We ran HSE06 ΔSCF on r2SCAN+rVV10 geometries on a surface O atom (bonded to H and 2 Al, and to Ru of the adsorbate; donating 2 H bonds to O; 0.1 Å above the adsorbate-free surface's top heavy atom) beside the adsorbed product of the step Ru(chd)(CO)3 → Ru(chd)(CO)2* + CO (chd = 1,3-cyclohexadiene) on hydroxylated α-Al2O3(0001) slab carrying 15.3 bridging OH groups per square nanometer of surface (coverage 0.73 per nm²) (remark: its lab check passed, but had no case like this; the product may have lower forms) and found that its O 1s core ionization energy (relative to the vacuum level of the surface with no adsorbate, calibrated using one experimental peak) is 535.54 eV and its oxygen 1s core-electron binding energy shift (ΔCEBE) from the same level in the substrate is 1.38 eV. When the clean rutile SnO2(110) surface is calculated with HSE06 ΔSCF on r2SCAN+rVV10 geometries (remark: its lab check passed, but had no case like this), the O 1s binding energy (interior line, about 6 Å deep, referenced to the vacuum level, calibrated to one measured line) is 537.00 eV. We ran r2SCAN ΔSCF on r2SCAN+rVV10 geometries on a surface O atom (bonded to 2 Ru, and to Ge of the adsorbate; 0.5 Å above the adsorbate-free surface's top heavy atom) beside reacted GeCl4 (split into Cl2Ge (on O and Ru) and 2 × Cl (on Ru)) on O-precovered Ru(0001) (0.25 ML, hcp sites, 2×2) (coverage 0.99 per nm²) (remark: its lab check passed, but had no case like this; other products may be lower) and found that its BE(O 1s) relative to the Fermi edge with single-line experimental calibration is 529.76 eV. When an O atom (in C8H8O2Ru; bonded to C, and to Hf of the surface) of the adsorbed product of the step Ru(chd)(CO)3 → Ru(chd)(CO)2* + CO (chd = 1,3-cyclohexadiene) on hydroxylated monoclinic HfO2(-111), with 2.3 terminal OH and 2.3 bridging OH per nm² (coverage 0.76 per nm²) is calculated with HSE06 ΔSCF on r2SCAN+rVV10 geometries (remark: its lab check passed, but had no case like this; the product may have lower forms), the O 1s core ionization energy (relative to the vacuum level of the surface with no adsorbate, calibrated using one experimental peak) is 538.05 eV and the oxygen 1s core-electron binding energy shift (ΔCEBE) from the same level in the substrate is 2.86 eV.